Calculated properties

hydroxylated (-111) surface of monoclinic HfO2 with 2.3 terminal and 2.3 bridging OH groups per nm², C atom (bonded to O and Ru; one of 2 alike) of intact adsorbed RuCpEt(CO)2, coverage = 0.76/nm2 | r2SCAN ΔSCF on r2SCAN+rVV10 geometries (remark: its lab check passed, but had no case like this) | C 1s core ionization energy (relative to the vacuum level of the surface with no adsorbate, calibrated using one experimental peak): 292.67 eV
the reaction TiF4* → TiF3* + F* on Al-terminated Al3Ti(110) precovered with 15.0 F per nm², 1.4 nm² cell | harmonic transition-state theory on optB88-vdW//rev-vdW-DF2 (remark: the same calculation in rev-vdW-DF2 missed its lab check on clean surfaces' barriers; the layer has a lower arrangement that the search missed; the surface itself rearranges; the layer rearranges into a higher form than its reference, and a lower one may exist; may include a further rebuilding of the surface; a lower path, on which other bonds change too, may exist; only an estimate, as no saddle converged; may be too fast, as any rise to the separated fragments isn't counted) | common logarithm of the reaction probability per surface collision from the gas phase at 300 °C, layer blocking not included: -20.5
alpha-quartz silicon dioxide [No. 154], lithium in an interstitial position paired with silicon-site boron, ground-state structure at each charge state q | DD-r2SCAN (remark: the supercell may bias an open shell's anisotropy; not checked against measurements) | lowest of the three principal elastic dipole components, charge +1, Fermi level pinned to the VBM (positive = lattice dilation): -4.7 eV | elastic dipole tensor, middle principal component, q = +1, E_F at VBM, positive if the defect expands the lattice: -2.8 eV | largest elastic dipole eigenvalue at charge +1, Fermi energy at the valence-band maximum (positive if the lattice expands): 7.0 eV
surface reaction Mo(NH)F4(ads) + H(ads) → Mo(NH)F3(ads) + HF(ads) on Mo/N-terminated β-Mo2N(001) | harmonic transition-state theory on optB88-vdW//rev-vdW-DF2 (remark: the same calculation in rev-vdW-DF2 missed its lab check on barriers; a lower minimum than the products' lies just after the saddle; only an estimate, as no saddle converged) | lg(k_rev/s⁻¹) at 300 °C, site-normalised, unit coverages: 4.7
Ru [P63/mmc], ordered alloy with Mn on 1 of 16 Ru sites, neutral Ru15Mn cell of symmetry P-6m2 | GGA-PBEsol | average lattice constant a (per host unit cell): 2.681 Å | average lattice parameter c referred to the host unit cell: 4.234 Å
a-GaZnO (Ga:Zn = 5:1), O atom (bonded to 3 Ga; 2.83 Å from the defect) at an O vacancy (charge 0; the missing O was bonded to 3 Ga and 1 Zn; nearest metals Ga at 1.6 Å, Ga at 1.8 Å, Ga at 2.1 Å, Zn at 2.7 Å and Ga at 3.5 Å) | r2SCAN meta-GGA (remark: not checked against measurements; a learned potential made the glass; with the core hole its sign may differ) | initial-state oxygen 1s core-electron binding energy minus its mean value in the film without defects: 0.01 eV | defect-induced initial-state shift in the O 1s binding energy of the same atom: 0.03 eV
beta-Si3N4 [P63/m], Mg on Si's site next to Si on N's site, in its lowest form at each charge | r2SCAN meta-GGA (remark: not checked against measurements) | Ω_rel for q = +3 with E_F at the valence-band maximum: 1.4 Å^3 | relaxation volume ΔV_rel of the +3 charge state, Fermi energy at the conduction band edge: 8.3 Å^3 | biaxial strain coefficient of the formation energy ((001) plane, tensile strain positive) in charge state +3, Fermi energy at the valence-band maximum: -221 meV/% | dE_f/dε for uniaxial stress ∥ [100] (ε > 0 in tension, q = +3, E_F = E_VBM, min. over orientations): -132 meV/% | max. dE_f/dε over orientations (uniaxial stress ∥ [100], tensile ε > 0, q = +3, E_F = E_VBM): 40 meV/%
clean Ir(111), C atom (bonded to H, C and Co, and to Ir of the surface) of intact adsorbed dicobalt hexacarbonyl tert-butylacetylene, coverage = 0.63/nm2 | PBEsol ΔSCF on r2SCAN+rVV10 geometries (remark: not checked against measurements; partly dissociated, with a bond stretched by over 18%; at best metastable, as a reacted form is lower) | core-level C 1s binding-energy shift (relative to C bonded to H, C and 2 Co in gaseous CCTBA, after adding the adsorbate-free surface's work function): -1.08 eV
SiO2 on Si(001), Si atom (bonded to 4 Si at 2.34 to 2.37 Å; 4.4 Å from the defect's centre; 2.4 Å into the Si from the interface) at P on Si's site with added H (charge 0; 3.2 Å into the Si from the interface) in a stack | PBEsol ΔSCF on HSE06 geometries (remark: atoms' shifts narrowly missed their lab check; one small model of the interface; the frozen core made Si's shifts 12% too large in test molecules) | Si 2p chemical shift relative to the same atom in the absence of the defect: -0.02 eV | Si 2p chemical shift due to initial-state effects, relative to the same atom in the defect-free system: -0.02 eV | Si 2p ΔBE, final-state part (with defect minus without, same atom): 0.00 eV
4H-carborundum [No. 186], silicon vacancy paired with carbon-site chlorine, ground-state structure at each charge state q | HSE06 hybrid DFT (remark: not checked against measurements) | Fermi level above E_V at which the stable charge state changes between 0 and -1, for a hydrostatic volume change of -1.5%: 1.940 eV | Fermi level above E_V at which the stable charge state changes between 0 and -1, for a hydrostatic volume change of +1.5%: 1.935 eV | ε(0/-1) − E_VBM at -2% biaxial (001) strain: 1.896 eV | ε(0/-1) − E_VBM at +2% biaxial (001) strain: 1.809 eV | thermodynamic transition level (0/-1) relative to the valence band maximum, uniaxial stress along [100] giving -1% strain, energetically preferred orientation: 1.868 eV | thermodynamic transition level (0/-1) relative to the valence band maximum, uniaxial stress along [100] giving +1% strain, energetically preferred orientation: 1.868 eV
hydroxylated h-La2O3(0001) with 10.0 OH nm⁻², Cl atom (bonded to Mo, and to La of the surface; accepting 2 H bonds from O) of intact adsorbed MoO2Cl2, coverage = 0.83/nm2 | HSE06 ΔSCF on r2SCAN+rVV10 geometries (remark: not checked against measurements; one of several forms of this termination; the surface is metastable, as it has a lower form; partly dissociated, with a bond stretched by over 18%; a bond of the surface opens; a little less sure, as it converged slowly) | chemical shift ΔE_b of the chlorine 2p3/2 binding energy relative to chlorine bonded to molybdenum in MoO2Cl2 vapour: -4.68 eV
gas-phase dissociation Mo(CO)4(py)⁺ → Mo(CO)3(py)⁺ + CO, py: pyridine | ωB97M-V//ωB97X-D3(BJ) (remark: not checked against measurements; far from the other functionals) | energy of dissociation at 0 K: 1.26 eV